Simulation summary

Q: What does r2SCAN give for CeCoGa (Pnma)?
A: The energy of formation is -0.43 eV per atom.

Q: What does r2SCAN+rVV10 give for La2SnS4 (I-42d, No. 122)?
A: The energy of formation is -1.91 eV per atom.

Task: estimate the r2SCAN+U result for NaCoFeO4 (Pc, No. 7).
Answer: energy of formation -1.43 eV per atom

Q: What does PBE give for Mn2Hf3Ta2O13 (P1)?
A: The energy of formation is -2.78 eV per atom.

Q: What does r2SCAN give for AlVO4 (P-1, No. 2)?
A: The energy of formation is -2.86 eV per atom.

Task: estimate the r2SCAN+U result for elpasolite Rb2NaCrF6.
Answer: energy of formation -3.15 eV per atom

Q: What does HSE06 give for SiBr2F2 (Fmm2, No. 42)?
A: The energy of formation is -2.10 eV per atom.

Task: estimate the r2SCAN+U result for Cs2V5O13 (C2, No. 5).
Answer: energy of formation -2.37 eV per atom

Q: What does r2SCAN give for Yb4ScAlSi4 (P4/m, No. 83)?
A: The energy of formation is -0.67 eV per atom.

Task: estimate the rev-vdW-DF2 result for Cs2PtI6 (Fm-3m, No. 225).
Answer: energy of formation -0.85 eV per atom

Task: estimate the r2SCAN+U result for FeAuF6 (R-3, No. 148).
Answer: energy of formation -1.81 eV per atom

Q: What does r2SCAN+D4 give for (CNCl)(CCl4) (P21/m)?
A: The energy of formation is -0.05 eV per atom.